Relaxed structures from a DFT study of an O vacancy near the interface of SiO2 on relaxed Si0.5Ge0.5(001)

They can include metastable forms and reference structures, such as a clean host or a free molecule. Learned potentials proposed many of the starting structures, and made any amorphous part.

A periodic cell (Ge47H4O71Si89), relaxed in r2SCAN:
211
Lattice="11.1006 0 0 0 11.1006 0 0.0499 0.6202 30.3851" pbc="T T T"
O 10.575 5.431 0.153
O 11.002 0.396 0.318
O 5.38 9.206 0.419
O 3.554 10.995 0.423
Ge 6.672 1.166 0.523
Ge 1.745 7.328 0.523
Si 4.73 4.797 0.716
Si 0.986 1.519 0.826
Si 6.639 6.326 0.757
Si 9.966 10.31 0.788
Si 9.547 4.431 0.914
Si 5.868 8.322 1.719
Si 2.743 0.348 1.813
Ge 5.664 2.939 1.919
Si 2.891 5.737 1.911
Ge 0.136 8.588 1.919
Si 8.265 0.166 2.048
Ge 10.971 3.027 2.163
Si 8.234 5.666 2.32
Ge 4.163 1.596 3.293
Si 1.478 4.38 3.325
Ge 4.27 7.186 3.254
Si 7.011 9.746 3.306
Si 1.565 9.912 3.296
Ge 9.771 7.188 3.352
Ge 9.613 1.551 3.497
Si 6.978 4.175 3.548
Ge 0.071 0.115 4.715
Si 2.817 2.988 4.718
Ge 0.065 5.725 4.73
Si 2.884 8.54 4.703
Ge 5.564 11.184 4.651
Ge 5.553 5.676 4.75
Si 8.403 8.523 4.773
Si 8.347 2.92 4.942
Ge 1.468 1.557 6.109
Si 4.149 4.328 6.149
Ge 1.495 7.129 6.105
Ge 7.035 7.071 6.122
Si 4.194 9.878 6.124
Si 9.762 9.874 6.147
Ge 6.957 1.457 6.171
Si 9.767 4.346 6.164
Ge 5.572 2.942 7.525
Ge 0.071 2.965 7.524
Si 2.8 5.69 7.52
Si 8.384 5.677 7.54
Ge 0.072 8.513 7.53
Ge 5.616 8.514 7.497
Si 2.825 11.232 7.507
Si 8.38 11.201 7.535
Ge 4.168 1.532 8.927
Ge 9.744 1.535 8.898
Si 1.464 4.322 8.917
Si 7.018 4.295 8.909
Ge 4.19 7.094 8.884
Ge 9.745 7.089 8.923
Si 1.481 9.873 8.923
Si 7.02 9.854 8.912
Si 8.39 2.934 10.288
Si 2.82 2.965 10.296
Ge 0.049 5.653 10.315
Ge 5.592 5.67 10.279
Si 2.844 8.491 10.298
Si 8.358 8.497 10.288
Ge 0.062 11.233 10.31
Ge 5.617 11.222 10.306
Si 9.718 9.853 11.649
Ge 7.043 1.542 11.71
Ge 1.481 1.57 11.71
Si 4.177 4.318 11.675
Si 9.73 4.283 11.691
Ge 1.496 7.048 11.698
Ge 6.996 7.087 11.683
Si 4.212 9.846 11.682
Si 8.349 5.647 13.034
Ge 11.11 8.462 12.992
Si 2.878 11.233 13.039
Ge 0.058 2.977 13.122
Ge 5.617 3.011 13.053
Si 2.841 5.622 13.131
Ge 5.58 8.476 13.115
Si 8.399 11.193 13.086
Si 1.434 9.848 14.279
Ge 4.287 1.544 14.434
Ge 9.749 6.984 14.405
Ge 9.738 1.539 14.479
Si 6.964 4.403 14.487
Ge 4.17 7.048 14.549
Si 7.061 9.797 14.468
Si 1.48 4.287 14.575
Si 2.668 8.486 15.745
Si 8.319 2.991 15.765
Si 8.416 8.384 15.815
Ge 0.111 11.18 15.774
Ge 5.736 11.212 15.843
Si 2.84 2.823 15.894
Ge 0.083 5.726 15.952
Ge 5.649 5.769 16.048
Ge 3.768 10.224 16.889
Si 2.023 0.809 16.99
Si 10.211 9.384 16.961
Si 0.862 7.74 17.093
Si 7.135 1.566 17.174
Si 4.217 4.232 17.236
Ge 9.687 4.257 17.26
Si 7.169 7.159 17.447
H 10.565 3.22 17.976
O 8.387 0.944 18.07
O 3.24 5.091 18.297
H 3.96 9.831 18.345
Si 5.458 2.611 18.43
O 6.447 8.322 18.403
O 9.81 9.848 18.499
O 1.816 0.714 18.651
O 1.066 7.636 18.746
O 4.317 1.501 18.846
Si 8.582 5.741 18.822
Si 8.914 11.004 19.188
O 0.779 5.151 19.388
O 2.22 3.015 19.539
Si 2.287 4.599 19.519
O 9.764 6.688 19.467
Si 2.865 1.553 19.561
Si 0.258 6.646 19.746
O 6.059 3.14 19.842
Si 6.563 9.088 19.825
O 7.572 10.341 19.813
O 7.873 5.003 20.109
O 9.821 0.661 20.314
O 5.107 9.625 20.328
Si 6.563 4.334 20.786
O 5.418 5.466 20.882
O 7.092 8.031 20.946
O 2.84 5.06 20.959
O 3.759 7.49 21.043
O 3.082 1.108 21.084
O 0.607 6.967 21.285
Si 4.032 5.972 21.515
Si 4.253 8.944 21.537
Si 10.35 11.36 21.798
O 2.968 9.788 21.993
O 9.906 9.816 21.968
O 0.843 11.434 22.082
O 6.82 3.64 22.22
Si 2.445 11.302 22.249
Si 6.781 8.042 22.537
O 5.317 8.721 22.763
O 9.609 1.174 22.897
Si 0.387 6.722 22.861
O 4.035 5.866 23.125
O 6.843 6.522 23.055
O 10.951 5.248 23.258
O 10.262 7.638 23.332
O 7.88 8.884 23.348
Si 9.482 9.023 23.299
O 2.99 0.653 23.701
Si 6.402 3.134 23.702
O 1.75 7.028 23.687
O 5.027 2.293 23.794
O 7.523 2.103 24.211
Si 9.109 1.881 24.257
Si 3.077 6.36 24.339
O 9.844 3.284 24.408
Si 7.069 5.904 24.536
O 6.319 4.469 24.628
Si 10.053 4.856 24.552
O 9.918 9.786 24.611
Si 3.983 1.449 24.706
O 8.65 5.648 24.7
O 2.719 5.079 25.238
O 3.866 7.431 25.259
O 3.09 2.506 25.531
O 9.431 1.022 25.583
O 6.467 6.982 25.597
O 4.703 11.578 25.806
O 10.877 5.159 25.903
Si 10.123 10.705 25.878
O 0.621 10.852 26.065
Si 3.151 3.928 26.274
Si 5.114 7.596 26.288
O 5.204 9.158 26.712
O 4.597 4.198 26.939
Si 4.489 10.573 27.081
O 9.484 10.011 27.192
O 2.894 10.373 27.28
O 2.153 3.907 27.519
Si 10.626 5.1 27.489
Si 1.426 10.987 27.458
O 4.889 6.721 27.634
O 9.127 5.618 27.834
O 1.396 1.434 27.858
O 10.811 3.581 28.072
Si 5.146 5.182 28.093
O 6.709 4.784 28.226
O 0.605 6.109 28.168
Si 1.185 2.942 28.348
O 5.03 11.148 28.52
Si 10.168 9.644 28.608
O 0.624 10.133 28.577
O 10.206 8.076 28.931
Si 7.982 5.445 28.958
O 4.428 5 29.534
Si 0.23 7.021 29.457
O 7.455 6.836 29.648
H 7.452 2.311 29.679
O 9.344 10.389 29.778
O 1.567 2.982 29.911
O 8.581 4.473 30.13
Si 5.07 11.275 30.162
H 2.819 8.945 30.374

A periodic cell (Ge47H4O71Si89, charge -1, net moment 1 μB), relaxed in r2SCAN:
211
Lattice="11.1006 0 0 0 11.1006 0 0.0499 0.6202 30.3851" pbc="T T T"
O 10.399 5.54 0.095
O 10.941 0.364 0.325
O 5.354 9.178 0.409
O 3.516 10.962 0.443
Ge 6.63 1.157 0.538
Ge 1.663 7.314 0.477
Si 4.684 4.759 0.719
Si 6.602 6.289 0.73
Si 0.951 1.468 0.824
Si 9.923 10.275 0.834
Si 9.509 4.446 0.907
Si 5.842 8.294 1.71
Si 2.704 0.319 1.835
Ge 5.624 2.927 1.941
Si 2.841 5.737 1.876
Ge 0.105 8.568 1.937
Si 8.225 0.167 2.06
Ge 10.966 3.044 2.115
Si 8.185 5.652 2.319
Ge 4.226 7.181 3.229
Ge 4.117 1.587 3.303
Si 1.452 4.388 3.314
Si 6.973 9.737 3.302
Si 1.54 9.894 3.306
Ge 9.724 7.178 3.352
Ge 9.588 1.579 3.472
Si 6.938 4.169 3.557
Ge 5.53 11.178 4.645
Ge 0.039 0.126 4.69
Si 2.782 3.002 4.706
Ge 0.029 5.726 4.721
Ge 5.508 5.676 4.734
Si 2.861 8.537 4.697
Si 8.369 8.529 4.762
Si 8.321 2.929 4.933
Ge 1.431 1.572 6.091
Si 4.105 4.342 6.14
Ge 1.464 7.139 6.095
Ge 6.996 7.081 6.1
Si 4.155 9.889 6.118
Si 9.723 9.894 6.126
Ge 6.928 1.465 6.159
Si 9.722 4.367 6.159
Ge 0.035 2.991 7.495
Ge 5.54 2.967 7.5
Si 2.768 5.703 7.499
Si 8.343 5.702 7.521
Ge 0.037 8.543 7.504
Ge 5.59 8.535 7.47
Si 8.353 11.216 7.511
Si 2.79 11.251 7.481
Ge 4.125 1.562 8.903
Ge 9.705 1.569 8.867
Si 1.429 4.345 8.887
Si 6.98 4.327 8.888
Ge 4.157 7.122 8.853
Ge 9.7 7.13 8.902
Si 1.448 9.904 8.898
Si 6.997 9.872 8.882
Si 8.36 2.979 10.244
Si 2.82 8.53 10.247
Ge 5.593 11.242 10.249
Si 2.776 3.005 10.262
Ge 5.547 5.698 10.254
Ge 11.115 5.684 10.262
Si 8.329 8.548 10.271
Ge 0.034 11.279 10.269
Ge 7.01 1.58 11.642
Si 9.701 4.327 11.647
Ge 1.472 7.084 11.631
Si 4.181 9.887 11.63
Si 9.682 9.937 11.62
Ge 1.449 1.611 11.69
Si 4.103 4.365 11.651
Ge 6.97 7.115 11.652
Ge 11.117 8.539 12.892
Ge 5.567 3.036 12.96
Si 8.335 5.677 12.992
Si 2.865 11.274 12.992
Ge 0.027 3.044 13.094
Si 2.76 5.664 13.117
Ge 5.541 8.521 13.055
Si 8.372 11.296 13.059
Si 1.427 9.893 14.225
Ge 9.771 7.076 14.285
Ge 4.253 1.608 14.395
Si 6.917 4.389 14.385
Si 7.014 9.881 14.375
Ge 9.704 1.663 14.501
Ge 4.111 7.102 14.489
Si 1.399 4.339 14.61
Si 8.418 8.49 15.645
Si 2.641 8.538 15.723
Ge 0.111 11.254 15.694
Si 8.248 3.109 15.831
Ge 5.723 11.276 15.793
Si 2.819 2.884 15.889
Ge 5.61 5.771 15.888
Ge 11.073 5.831 15.975
Si 10.213 9.441 16.828
Si 2.013 0.847 16.949
Ge 3.768 10.274 16.853
Si 7.399 6.923 17.059
Si 0.821 7.82 17.078
Si 7.13 1.567 17.193
Si 4.294 4.244 17.195
Ge 9.046 4.989 17.179
O 8.342 0.919 18.131
H 3.987 9.891 18.312
Si 5.471 2.611 18.431
O 3.467 5.13 18.362
O 9.895 9.87 18.389
O 6.961 7.719 18.459
O 1.791 0.737 18.614
O 0.945 7.854 18.755
O 4.289 1.556 18.887
Si 8.937 10.912 19.148
O 2.147 3.085 19.364
O 1.072 5.408 19.437
Si 2.798 1.627 19.514
Si 2.459 4.635 19.529
Si 9.34 4.939 19.545
O 7.673 10.058 19.695
O 6.072 3.17 19.834
O 9.917 6.47 19.795
Si 6.849 8.67 19.758
Si 0.399 6.81 19.861
H 10.23 3.899 20.098
O 5.304 9.108 20.083
O 9.837 0.544 20.304
O 7.977 4.865 20.418
Si 6.585 4.249 20.899
O 3.017 4.833 21.029
O 5.528 5.466 20.976
O 7.372 7.827 21.043
O 2.926 1.264 21.073
O 3.706 7.346 21.171
O 0.748 7.233 21.386
Si 4.405 8.787 21.397
Si 4.109 5.847 21.617
O 3.261 9.861 21.727
Si 10.405 11.266 21.779
O 0.908 11.098 22.02
O 9.728 9.828 22.056
Si 2.522 11.24 22.15
O 6.726 3.474 22.3
Si 6.879 7.855 22.574
O 5.451 8.635 22.648
O 9.879 1.245 22.854
Si 0.54 6.949 22.962
O 4.109 5.706 23.223
O 6.763 6.365 23.167
O 10.999 5.498 23.278
O 7.955 8.579 23.509
Si 9.47 9.081 23.454
O 3.048 0.569 23.628
O 10.613 7.981 23.634
O 1.944 7.088 23.737
Si 6.515 2.983 23.816
O 5.13 2.176 23.96
O 9.716 3.483 24.087
O 7.667 1.909 24.185
Si 9.28 1.954 24.171
Si 3.178 6.302 24.406
Si 10.085 4.971 24.509
Si 7.141 5.831 24.647
Si 3.974 1.347 24.723
O 8.749 5.844 24.744
O 9.563 10.081 24.678
O 6.587 4.306 24.771
O 2.707 5.05 25.292
O 3.984 7.362 25.311
O 3.061 2.444 25.481
O 9.829 1.326 25.565
O 6.525 6.862 25.743
O 4.616 11.45 25.842
O 10.884 4.99 25.904
Si 10.15 10.879 25.91
O 0.648 10.647 26.049
Si 3.134 3.847 26.271
Si 5.175 7.512 26.396
O 5.25 9.077 26.819
O 4.582 4.112 26.937
Si 4.471 10.474 27.144
O 2.885 10.21 27.348
O 9.457 10.311 27.26
O 2.134 3.819 27.51
Si 10.597 4.982 27.491
Si 1.431 10.873 27.456
O 1.397 1.349 27.74
O 4.872 6.627 27.715
O 9.087 5.489 27.807
O 10.797 3.472 28.087
Si 5.117 5.07 28.127
O 0.545 6.022 28.169
Si 1.175 2.829 28.321
O 6.678 4.673 28.254
O 4.993 11.133 28.543
Si 10.128 9.692 28.601
O 0.597 10.139 28.627
O 10.176 8.088 28.698
Si 7.954 5.36 28.958
Si 0.138 7.035 29.376
O 4.386 4.872 29.554
O 7.428 6.766 29.618
H 7.39 2.282 29.674
O 9.306 10.29 29.846
O 1.582 2.834 29.872
O 8.562 4.413 30.142
Si 5.036 11.259 30.191
H 2.745 8.922 30.321

A periodic cell (Ge47H4O71Si89, charge -2), relaxed in r2SCAN:
211
Lattice="11.1006 0 0 0 11.1006 0 0.0499 0.6202 30.3851" pbc="T T T"
O 10.555 5.422 0.148
O 10.991 0.399 0.32
O 5.366 9.2 0.423
O 3.536 10.999 0.418
Ge 6.658 1.168 0.549
Ge 1.737 7.335 0.56
Si 4.723 4.802 0.743
Si 0.976 1.518 0.847
Si 6.628 6.33 0.782
Si 9.956 10.317 0.817
Si 9.536 4.429 0.938
Si 5.85 8.326 1.742
Si 2.737 0.346 1.828
Ge 5.65 2.946 1.945
Si 2.888 5.735 1.933
Ge 0.121 8.599 1.947
Si 8.254 0.167 2.069
Ge 10.962 3.026 2.184
Si 8.227 5.671 2.339
Ge 4.149 1.595 3.315
Si 1.475 4.382 3.345
Ge 4.264 7.186 3.277
Si 7.005 9.741 3.323
Si 1.572 9.913 3.312
Ge 9.76 7.191 3.381
Ge 9.602 1.548 3.525
Si 6.978 4.174 3.57
Ge 0.067 0.104 4.727
Si 2.804 2.994 4.727
Ge 0.059 5.723 4.749
Si 2.878 8.546 4.711
Ge 5.556 11.175 4.66
Ge 5.545 5.662 4.763
Si 8.39 8.522 4.788
Si 8.337 2.921 4.955
Ge 1.462 1.558 6.123
Ge 1.497 7.134 6.121
Ge 7.027 7.066 6.139
Si 4.176 9.88 6.136
Ge 6.952 1.452 6.185
Si 4.128 4.325 6.164
Si 9.749 4.346 6.181
Si 9.746 9.871 6.163
Ge 5.559 2.946 7.523
Ge 0.057 2.972 7.525
Si 2.789 5.68 7.517
Si 8.375 5.666 7.542
Ge 0.059 8.517 7.533
Ge 5.601 8.524 7.496
Si 2.813 11.222 7.503
Si 8.371 11.197 7.534
Ge 4.151 1.53 8.927
Ge 9.724 1.539 8.9
Si 1.463 4.317 8.916
Si 7.017 4.289 8.909
Ge 4.17 7.096 8.883
Ge 9.729 7.085 8.927
Si 1.48 9.868 8.923
Si 7.016 9.854 8.911
Si 8.377 2.94 10.277
Si 2.81 2.976 10.28
Ge 0.042 5.641 10.302
Ge 5.58 5.659 10.257
Si 2.833 8.498 10.286
Si 8.348 8.503 10.271
Ge 0.055 11.225 10.29
Ge 5.612 11.211 10.288
Si 9.707 9.852 11.632
Ge 7.04 1.536 11.699
Ge 1.482 1.562 11.689
Si 4.161 4.319 11.661
Si 9.715 4.28 11.681
Ge 1.494 7.042 11.685
Ge 6.994 7.078 11.663
Si 4.202 9.843 11.666
Ge 5.613 3.023 13.025
Si 8.338 5.64 13.01
Ge 11.101 8.465 12.962
Si 2.868 11.22 13.008
Ge 0.055 2.978 13.092
Si 2.832 5.608 13.108
Ge 5.577 8.479 13.086
Si 8.391 11.181 13.058
Si 1.425 9.843 14.254
Ge 4.276 1.549 14.405
Ge 9.731 1.535 14.449
Ge 9.737 6.987 14.382
Si 7.055 9.794 14.446
Si 6.956 4.405 14.471
Ge 4.157 7.05 14.521
Si 1.475 4.28 14.553
Si 8.312 2.989 15.736
Si 2.657 8.488 15.72
Ge 0.11 11.178 15.747
Si 8.412 8.389 15.797
Ge 5.734 11.215 15.814
Si 2.831 2.826 15.876
Ge 0.079 5.727 15.92
Ge 5.641 5.771 16.023
Si 10.214 9.384 16.938
Ge 3.764 10.226 16.862
Si 2.018 0.807 16.97
Si 7.132 1.564 17.148
Si 0.856 7.735 17.072
Si 4.214 4.229 17.208
Ge 9.685 4.252 17.224
Si 7.163 7.154 17.418
H 10.556 3.225 17.968
O 8.373 0.956 18.084
O 3.25 5.078 18.305
H 3.949 9.829 18.322
Si 5.455 2.612 18.395
O 6.448 8.31 18.404
O 9.816 9.855 18.486
O 1.813 0.712 18.643
O 1.059 7.621 18.736
O 4.321 1.498 18.835
Si 8.576 5.73 18.784
Si 8.915 11.003 19.173
O 0.78 5.133 19.393
Si 2.871 1.543 19.542
Si 2.29 4.587 19.514
O 9.756 6.667 19.464
O 2.223 3.005 19.567
Si 0.25 6.629 19.727
O 6.035 3.137 19.829
Si 6.572 9.079 19.814
O 7.587 10.327 19.822
O 7.865 4.995 20.085
O 9.82 0.652 20.317
O 5.119 9.621 20.334
Si 6.557 4.328 20.758
O 5.419 5.466 20.887
O 7.094 8.023 20.945
O 2.836 5.058 20.961
O 3.757 7.487 21.046
O 3.097 1.086 21.068
O 0.591 6.949 21.277
Si 4.029 5.967 21.51
Si 4.261 8.939 21.534
Si 10.36 11.36 21.793
O 2.978 9.78 22.005
O 9.917 9.819 21.989
O 0.853 11.429 22.076
O 6.818 3.636 22.201
Si 2.456 11.298 22.239
Si 6.784 8.034 22.532
O 5.32 8.71 22.766
O 9.636 1.184 22.901
Si 0.377 6.706 22.85
O 4.033 5.864 23.124
O 6.852 6.517 23.056
O 10.938 5.236 23.265
O 10.257 7.627 23.331
O 7.88 8.881 23.346
Si 9.482 9.014 23.308
O 2.993 0.658 23.695
Si 6.405 3.131 23.681
O 1.741 7.011 23.679
O 5.038 2.278 23.785
O 7.535 2.11 24.191
Si 9.119 1.879 24.259
Si 3.072 6.352 24.336
O 9.857 3.277 24.447
Si 7.061 5.897 24.536
O 6.31 4.461 24.614
Si 10.052 4.855 24.572
O 9.905 9.757 24.636
Si 3.989 1.446 24.705
O 8.64 5.634 24.711
O 2.718 5.072 25.239
O 3.853 7.428 25.257
O 3.105 2.511 25.527
O 9.411 1.002 25.579
O 6.451 6.975 25.592
O 4.705 11.573 25.805
O 10.872 5.181 25.916
Si 10.112 10.692 25.893
O 0.61 10.85 26.063
Si 3.156 3.928 26.284
Si 5.1 7.591 26.29
O 5.193 9.156 26.705
O 4.599 4.204 26.947
Si 4.484 10.573 27.09
O 9.478 10.013 27.212
O 2.885 10.376 27.262
O 2.153 3.902 27.521
Si 10.623 5.112 27.509
Si 1.419 10.991 27.458
O 4.877 6.719 27.634
O 1.39 1.442 27.837
O 9.122 5.621 27.846
O 10.81 3.584 28.065
Si 5.146 5.184 28.113
O 6.711 4.796 28.221
O 0.608 6.113 28.183
Si 1.18 2.942 28.358
O 5.019 11.142 28.524
Si 10.168 9.646 28.632
O 0.623 10.141 28.577
O 10.214 8.076 28.928
Si 7.977 5.45 28.98
O 4.43 5 29.546
Si 0.236 7.024 29.485
H 7.426 2.297 29.688
O 7.443 6.838 29.659
O 9.345 10.389 29.795
O 1.558 2.97 29.915
O 8.573 4.47 30.139
Si 5.061 11.275 30.182
H 2.801 8.938 30.364

A periodic cell (Ge47H4O71Si89), relaxed in r2SCAN:
211
Lattice="11.1006 0 0 0 11.1006 0 0.0499 0.6202 30.3851" pbc="T T T"
O 10.461 5.536 0.126
O 10.972 0.368 0.333
O 5.377 9.197 0.409
O 3.543 10.976 0.437
Ge 6.656 1.161 0.523
Ge 1.701 7.33 0.497
Si 4.709 4.797 0.708
Si 0.976 1.486 0.798
Si 6.627 6.319 0.751
Si 9.945 10.284 0.823
Si 9.527 4.456 0.901
Si 5.857 8.318 1.715
Si 2.725 0.334 1.82
Ge 5.641 2.936 1.915
Si 2.866 5.745 1.893
Ge 0.121 8.572 1.939
Si 8.244 0.166 2.057
Ge 10.981 3.042 2.107
Si 8.209 5.656 2.328
Ge 4.25 7.187 3.242
Ge 4.144 1.591 3.294
Si 1.467 4.381 3.314
Si 6.992 9.743 3.31
Si 1.552 9.903 3.306
Ge 9.748 7.176 3.36
Ge 9.613 1.573 3.467
Si 6.951 4.168 3.552
Ge 0.055 0.124 4.705
Si 2.801 2.989 4.714
Ge 0.049 5.715 4.729
Ge 5.529 5.675 4.747
Si 2.873 8.535 4.708
Ge 5.546 11.18 4.653
Si 8.385 8.521 4.776
Si 8.339 2.919 4.932
Ge 1.453 1.557 6.107
Ge 1.481 7.122 6.103
Ge 7.016 7.068 6.121
Si 4.18 9.875 6.129
Si 9.748 9.878 6.141
Ge 6.95 1.453 6.164
Si 4.132 4.327 6.15
Si 9.752 4.342 6.166
Ge 5.564 2.94 7.519
Ge 0.057 2.962 7.526
Si 2.785 5.687 7.524
Si 8.369 5.675 7.539
Ge 0.06 8.514 7.525
Ge 5.603 8.512 7.501
Si 2.81 11.232 7.508
Si 8.367 11.199 7.535
Ge 4.158 1.532 8.925
Ge 9.731 1.531 8.9
Si 1.449 4.32 8.921
Si 7.006 4.293 8.909
Ge 4.176 7.091 8.887
Ge 9.732 7.09 8.921
Si 1.468 9.871 8.923
Si 7.008 9.852 8.915
Si 8.379 2.932 10.291
Si 2.81 2.964 10.298
Ge 0.034 5.654 10.316
Ge 5.58 5.667 10.28
Si 2.832 8.491 10.3
Si 8.347 8.495 10.291
Ge 0.05 11.23 10.312
Ge 5.605 11.222 10.307
Ge 7.032 1.541 11.714
Ge 1.471 1.568 11.711
Si 4.167 4.317 11.68
Si 9.718 4.281 11.696
Ge 1.486 7.047 11.699
Ge 6.986 7.082 11.686
Si 4.201 9.846 11.684
Si 9.708 9.851 11.653
Si 8.335 5.643 13.042
Ge 11.103 8.461 12.994
Si 2.87 11.235 13.044
Ge 0.051 2.978 13.126
Ge 5.609 3.01 13.06
Si 2.832 5.623 13.135
Ge 5.57 8.474 13.114
Si 8.389 11.192 13.09
Si 1.427 9.848 14.282
Ge 4.278 1.548 14.444
Ge 9.744 6.981 14.404
Ge 9.73 1.54 14.481
Si 6.952 4.399 14.503
Si 7.051 9.791 14.469
Si 1.476 4.287 14.582
Ge 4.16 7.05 14.553
Si 8.314 2.987 15.778
Si 8.412 8.379 15.812
Si 2.661 8.488 15.75
Ge 0.105 11.182 15.774
Ge 5.725 11.205 15.843
Si 2.838 2.833 15.913
Ge 0.076 5.724 15.955
Ge 5.629 5.77 16.062
Ge 3.757 10.229 16.898
Si 2.014 0.817 16.994
Si 10.206 9.383 16.956
Si 0.853 7.739 17.091
Si 7.121 1.555 17.174
Si 4.201 4.247 17.279
Ge 9.685 4.259 17.273
Si 7.165 7.152 17.441
H 10.571 3.229 17.991
O 8.357 0.925 18.088
O 3.208 5.082 18.349
Si 5.46 2.613 18.44
O 6.451 8.332 18.381
H 3.952 9.84 18.356
O 9.813 9.845 18.496
O 1.798 0.73 18.654
O 1.055 7.644 18.743
O 4.289 1.532 18.843
Si 8.575 5.741 18.833
Si 8.916 10.992 19.198
O 0.758 5.186 19.479
O 9.744 6.712 19.468
Si 2.844 1.564 19.571
O 2.175 3.018 19.598
Si 2.257 4.604 19.581
O 6.129 3.07 19.849
Si 0.234 6.695 19.772
Si 6.576 9.059 19.821
O 7.598 10.303 19.846
O 7.882 4.991 20.122
O 9.839 0.662 20.303
O 5.123 9.594 20.332
Si 6.592 4.279 20.798
O 5.404 5.368 20.866
O 7.084 7.953 20.907
O 2.817 5.056 21.022
O 3.098 1.08 21.076
O 3.808 7.443 21.079
O 0.536 7.123 21.297
Si 4.06 5.919 21.548
Si 4.292 8.907 21.553
Si 10.378 11.386 21.79
O 3.016 9.759 22.015
O 9.827 9.886 22.014
O 0.876 11.358 22.058
O 6.864 3.598 22.236
Si 2.478 11.271 22.245
Si 6.796 7.936 22.501
O 5.372 8.686 22.763
O 9.748 1.288 22.876
Si 0.457 6.891 22.89
O 6.788 6.417 23.028
O 4.112 5.796 23.16
O 10.94 5.448 23.265
O 7.942 8.669 23.326
Si 9.476 9.102 23.37
O 1.892 7.065 23.602
O 10.55 7.941 23.563
O 3.022 0.656 23.689
Si 6.486 3.082 23.725
O 5.078 2.296 23.822
O 7.572 1.985 24.192
Si 9.183 1.974 24.218
O 9.678 3.483 24.226
Si 3.135 6.347 24.334
Si 10.035 4.999 24.528
Si 7.095 5.907 24.54
O 9.546 10.034 24.648
Si 4.005 1.456 24.701
O 6.499 4.404 24.681
O 8.695 5.881 24.713
O 2.687 5.095 25.233
O 3.885 7.424 25.273
O 3.099 2.523 25.497
O 9.688 1.278 25.591
O 6.454 6.969 25.588
O 4.703 11.587 25.816
O 10.865 5.116 25.901
Si 10.095 10.845 25.887
O 0.605 10.693 26.001
Si 3.135 3.937 26.255
Si 5.127 7.6 26.299
O 5.219 9.165 26.713
O 4.577 4.234 26.917
Si 4.485 10.571 27.078
O 9.442 10.238 27.238
O 2.889 10.347 27.25
Si 1.411 10.943 27.388
O 2.134 3.885 27.496
Si 10.604 5.067 27.487
O 1.336 1.416 27.685
O 4.907 6.739 27.655
O 9.104 5.586 27.822
O 10.791 3.551 28.071
Si 5.131 5.189 28.093
O 6.686 4.765 28.236
O 0.578 6.073 28.178
Si 1.163 2.89 28.288
O 5.002 11.148 28.523
Si 10.152 9.704 28.589
O 0.615 10.173 28.571
O 10.205 8.109 28.77
Si 7.964 5.427 28.955
Si 0.177 7.054 29.407
O 4.401 4.998 29.526
O 7.446 6.823 29.643
H 7.438 2.301 29.678
O 1.58 2.855 29.841
O 9.332 10.333 29.825
O 8.567 4.46 30.13
Si 5.055 11.268 30.165
H 2.779 8.951 30.362
